formula & symmetry & method & result \\
\hline
K2PtRh2Se6 & C2/m & r²SCAN+rVV10 & V/N 24 A^3/atom \\
Ga$_{2}$In$_{4}$La$_{3}$ & C2/m & r2SCAN meta-GGA & absorption cross section per unit volume of a small sphere in water from 400 to 700 nm 14 μm²/μm³; absorption cross section per unit volume of a small sphere in water from 700 to 1350 nm 5.9 μm²/μm³ \\